At the r2SCAN+U shifted to the HSE06 gap level, Bi2CoO5 in C2/c shows a static refractive index n(0) of 3.42, a high-frequency dielectric constant ε∞ of 11.7, an index of refraction at 589 nm of 2.40, an optical birefringence (λ → ∞) of 1.304, a double refraction for 589 nm light of 0.613 and a threshold energy for direct absorption of 1 per micrometer of 0.59 eV.

According to r2SCAN+rVV10 shifted to the HSE06 gap, C6H4ClNO3 in P21/c has a static refractive index n(0) of 1.83, a high-frequency dielectric constant ε∞ of 3.33, an index of refraction at 589 nm of 1.89, an optical birefringence (λ → ∞) of 0.541, a double refraction for 589 nm light of 0.626 and an Abbe value of 17.

According to r2SCAN shifted to the HSE06 gap, Ba1 Cu1 P1 in I4_1md has a static refractive index n(0) of 3.34, a high-frequency dielectric constant ε∞ of 11.2, an index of refraction at 589 nm of 4.38, an optical birefringence (λ → ∞) of 0.237, a double refraction for 589 nm light of 1.145 and a threshold energy for direct absorption of 1 per micrometer of 0.97 eV.

At the r2SCAN shifted to the HSE06 gap level, Cs1 F7 Sb2 in C2/c shows a static refractive index n(0) of 1.61, a high-frequency dielectric constant ε∞ of 2.59, an index of refraction at 589 nm of 1.63, an optical birefringence (λ → ∞) of 0.081, a double refraction for 589 nm light of 0.089 and an Abbe value of 39.

At the r2SCAN shifted to the HSE06 gap level, KLaP4O12 in P21 shows a static refractive index n(0) of 1.58, a high-frequency dielectric constant ε∞ of 2.50, an index of refraction at 589 nm of 1.59, an optical birefringence (λ → ∞) of 0.009, a double refraction for 589 nm light of 0.010 and an Abbe value of 80.

According to r2SCAN shifted to the HSE06 gap, LiAlCl4 in P21/c has a static refractive index n(0) of 1.63, a high-frequency dielectric constant ε∞ of 2.66, an index of refraction at 589 nm of 1.65, an optical birefringence (λ → ∞) of 0.020, a double refraction for 589 nm light of 0.021 and an Abbe value of 52.

At the r2SCAN+rVV10 shifted to the HSE06 gap level, Au3 Bi2 Rb3 in R-3m shows a static refractive index n(0) of 3.20, a high-frequency dielectric constant ε∞ of 10.3, an index of refraction at 589 nm of 4.60, an optical birefringence (λ → ∞) of 0.194, a double refraction for 589 nm light of 0.041 and a threshold energy for direct absorption of 1 per micrometer of 1.69 eV.

According to r2SCAN+U shifted to the HSE06 gap, Mg1 Mn2 O12 V4 in C2 has a static refractive index n(0) of 2.14, a high-frequency dielectric constant ε∞ of 4.58, an index of refraction at 589 nm of 2.34, an optical birefringence (λ → ∞) of 0.062, a double refraction for 589 nm light of 0.184 and a threshold energy for direct absorption of 1 per micrometer of 2.29 eV.

At the r2SCAN+rVV10 shifted to the HSE06 gap level, Ag2 F2 O5 P2 in C2/c shows a static refractive index n(0) of 1.67, a high-frequency dielectric constant ε∞ of 2.77, an index of refraction at 589 nm of 1.68, an optical birefringence (λ → ∞) of 0.051, a double refraction for 589 nm light of 0.056 and an Abbe value of 60.

According to r2SCAN+rVV10 shifted to the HSE06 gap, Tl3RuCl7 in Cm has a static refractive index n(0) of 2.40, a high-frequency dielectric constant ε∞ of 5.77, an index of refraction at 589 nm of 2.70, an optical birefringence (λ → ∞) of 0.301, a double refraction for 589 nm light of 1.195 and a threshold energy for direct absorption of 1 per micrometer of 1.54 eV.

At the r2SCAN+rVV10 shifted to the HSE06 gap level, C12H8CdN2O5 in P-1 shows a static refractive index n(0) of 1.86, a high-frequency dielectric constant ε∞ of 3.45, an index of refraction at 589 nm of 1.93, an optical birefringence (λ → ∞) of 0.410, a double refraction for 589 nm light of 0.502 and an Abbe value of 15.

According to r2SCAN+rVV10 shifted to the HSE06 gap, C10H10N2O8 in P-1 has a static refractive index n(0) of 1.80, a high-frequency dielectric constant ε∞ of 3.23, an index of refraction at 589 nm of 1.86, an optical birefringence (λ → ∞) of 0.444, a double refraction for 589 nm light of 0.531 and an Abbe value of 15.

At the r2SCAN+rVV10 shifted to the HSE06 gap level, P2 Pd1 Rb4 S8 in P-1 shows a static refractive index n(0) of 2.04, a high-frequency dielectric constant ε∞ of 4.18, an index of refraction at 589 nm of 2.13, an optical birefringence (λ → ∞) of 0.212, a double refraction for 589 nm light of 0.268 and an Abbe value of 15.

At the r2SCAN+rVV10 shifted to the HSE06 gap level, Gd4 S4 Se3 in C2/m shows a static refractive index n(0) of 2.52, a high-frequency dielectric constant ε∞ of 6.35, an index of refraction at 589 nm of 2.70, an optical birefringence (λ → ∞) of 0.070, a double refraction for 589 nm light of 0.077 and a threshold energy for direct absorption of 1 per micrometer of 2.93 eV.

According to r2SCAN shifted to the HSE06 gap, I3 Lu1 O9 in P2_1/c has a static refractive index n(0) of 2.00, a high-frequency dielectric constant ε∞ of 3.98, an index of refraction at 589 nm of 2.04, an optical birefringence (λ → ∞) of 0.095, a double refraction for 589 nm light of 0.104 and an Abbe value of 29.

At the r2SCAN shifted to the HSE06 gap level, half-Heusler TiPtSn shows a static refractive index n(0) of 4.03, a high-frequency dielectric constant ε∞ of 16.3, an index of refraction at 589 nm of 5.76, a threshold energy for direct absorption of 1 per micrometer of 2.18 eV, a calculated onset energy in excess of the band gap Eg of 0.87 eV and a threshold energy for direct absorption of 10 per micrometer of 2.24 eV.

At the r2SCAN shifted to the HSE06 gap level, Pb2ZnNpO8 in Cmmm shows a static refractive index n(0) of 2.24, a high-frequency dielectric constant ε∞ of 5.01, an index of refraction at 589 nm of 2.33, an optical birefringence (λ → ∞) of 0.181, a double refraction for 589 nm light of 0.196 and an Abbe value of 16.

At the r2SCAN+U+rVV10 shifted to the HSE06 gap level, Ag1 Cl6 Co1 K1 in C2 shows a static refractive index n(0) of 2.18, a high-frequency dielectric constant ε∞ of 4.74, an index of refraction at 589 nm of 2.91, an optical birefringence (λ → ∞) of 0.215, a double refraction for 589 nm light of 0.922 and a threshold energy for direct absorption of 1 per micrometer of 1.56 eV.

At the r2SCAN+rVV10 shifted to the HSE06 gap level, C20H8F6O6 in P-1 shows a static refractive index n(0) of 1.72, a high-frequency dielectric constant ε∞ of 2.96, an index of refraction at 589 nm of 1.76, an optical birefringence (λ → ∞) of 0.488, a double refraction for 589 nm light of 0.549 and an Abbe value of 24.

At the r2SCAN+rVV10 shifted to the HSE06 gap level, BaGaAlSe4 in P4/nbm shows a static refractive index n(0) of 2.30, a high-frequency dielectric constant ε∞ of 5.30, an index of refraction at 589 nm of 2.42, an optical birefringence (λ → ∞) of 0.120, a double refraction for 589 nm light of 0.144 and an Abbe value of 15.

According to r2SCAN shifted to the HSE06 gap, Ca1 H8 Mg2 Mn1 in P-3m1 has a static refractive index n(0) of 2.04, a high-frequency dielectric constant ε∞ of 4.15, an index of refraction at 589 nm of 2.14, an optical birefringence (λ → ∞) of 0.077, a double refraction for 589 nm light of 0.145 and a threshold energy for direct absorption of 1 per micrometer of 2.79 eV.

At the r2SCAN shifted to the HSE06 gap + SOC level, Br4 Cs1 Pb1 Rb1 in I4mm shows a static refractive index n(0) of 1.94, a high-frequency dielectric constant ε∞ of 3.75, an index of refraction at 589 nm of 2.07, an optical birefringence (λ → ∞) of 0.106, a double refraction for 589 nm light of 0.172 and a threshold energy for direct absorption of 1 per micrometer of 1.90 eV.

At the r2SCAN+rVV10 shifted to the HSE06 gap level, Ba3 Bi2 Pt1 Sr1 in Immm shows a static refractive index n(0) of 3.52, a high-frequency dielectric constant ε∞ of 12.4, an index of refraction at 589 nm of 3.63, an optical birefringence (λ → ∞) of 0.377, a double refraction for 589 nm light of 1.237 and a threshold energy for direct absorption of 1 per micrometer of 1.08 eV.

According to r2SCAN+rVV10 shifted to the HSE06 gap, Cs2 Ge1 P2 in Ibam has a static refractive index n(0) of 2.41, a high-frequency dielectric constant ε∞ of 5.81, an index of refraction at 589 nm of 2.66, an optical birefringence (λ → ∞) of 0.302, a double refraction for 589 nm light of 0.416 and a threshold energy for direct absorption of 1 per micrometer of 2.42 eV.